According to r²SCAN+SOC, HgZn2SeTe2 [C222] has a DOS near E$_F$ (about ±0.4 eV) of 0.038 states/eV per atom.

According to GGA-PBEsol, Fe$_2$GeMn [P4/mmm, #123] has a DOS near E$_F$ (about ±0.4 eV) of 0.805 states/eV per atom, a DOS spin polarization near E$_F$ of -12.78 %, a largest local magnetic moment (spin contribution) of 2.280 μB, a MAE (positive for easy axis) of -0.046 meV per atom, an E$_{MCA}$/V (easy axis positive) of -0.641 MJ/m³ and an atomic orbital magnetic moment (most magnetic element) of 0.021 μB.

According to WC, D023 TiAl3 [I4/mmm] has a DOS near E$_F$ (about ±0.4 eV) of 0.361 states/eV per atom.

According to r2SCAN meta-GGA, CuGa$_2$HfNi$_3$Ti [P3m1, #156] (1 + 1 superlattice) has a DOS near E$_F$ (about ±0.4 eV) of 0.504 states/eV per atom.

At the mBEEF level, Au$_2$Ba$_2$GaSn [Pmc2$_1$, #26] (1 + 1 superlattice) shows a DOS near E$_F$ (about ±0.4 eV) of 0.561 states/eV per atom.

At the mBEEF level, CoIrSc$_2$ [Fm$\bar{3}$m, #225] shows a DOS near E$_F$ (about ±0.4 eV) of 0.391 states/eV per atom, a DOS spin polarization near E$_F$ of -2.69 % and a largest local magnetic moment (spin contribution) of 1.274 μB.

At the r²SCAN+D3(BJ) level, AgTi$_2$Zr$_2$ [Cmme, #67] (2 + 2 superlattice) (remark: doubtful: the cells may differ in a second way, such as a distortion that only some of them made, so their differences needn't come from the stated change) shows a DOS near E$_F$ (about ±0.4 eV) of 0.984 states/eV per atom.

According to DFT-LDA, ordered Fe$_2$NiAl$_{0.5}$Ga$_{0.5}$ [P$\bar{4}$m2, #115] (2 + 2 superlattice) has a DOS near E$_F$ (about ±0.4 eV) of 0.781 states/eV per atom, a DOS spin polarization near E$_F$ of -32.17 % and a largest local magnetic moment (spin contribution) of 2.566 μB.

According to LAK, Al$_2$Ru$_3$Ti [Cmmm, #65] has a DOS near E$_F$ (about ±0.4 eV) of 0.629 states/eV per atom.

At the GGA-PBEsol level, CoIrMo$_2$Rh$_2$Ta$_2$ [Pmmm, #47] (1 + 1 superlattice) shows a DOS near E$_F$ (about ±0.4 eV) of 0.825 states/eV per atom, a polycrystalline shear modulus in the Voigt-Reuss-Hill approximation of 118.7 GPa, a Young's modulus (Voigt–Reuss–Hill average) of 312.2 GPa, a Poisson's ratio ν$_H$ in the Hill approximation of 0.316, a longitudinal wave velocity of the polycrystalline aggregate of 5.510 km s⁻¹ and a v$_t$ (polycrystal) of 2.859 km s⁻¹.

According to vdW-DF3-opt1, InPdPtY [P6$_3$mc, #186] has a DOS near E$_F$ (about ±0.4 eV) of 0.531 states/eV per atom.

According to PBEsol+SOC, GaNbW [I4mm, #107] has a DOS near E$_F$ (about ±0.4 eV) of 0.495 states/eV per atom.

At the LAK level, InNi$_4$Sb [F$\bar{4}$3m, #216] (remark: doubtful: the average over energy may be far from the value at the Fermi level itself, and can even change the other way) shows a DOS near E$_F$ (about ±0.4 eV) of 0.692 states/eV per atom.

According to r2SCAN meta-GGA, AlV$_4$W [F$\bar{4}$3m, #216] has a DOS near E$_F$ (about ±0.4 eV) of 1.180 states/eV per atom.

According to r2SCAN meta-GGA, Ga2PSb [C2/m] has a DOS near E$_F$ (about ±0.4 eV) of 0.381 states/eV per atom.

According to WC, ordered Zr$_{0.5}$Ti$_{0.5}$Ir$_2$Cu [P4/mmm, #123] (1 + 1 superlattice) (remark: doubtful: the average over energy may be far from the value at the Fermi level itself, and can even change the other way) has a DOS near E$_F$ (about ±0.4 eV) of 0.724 states/eV per atom.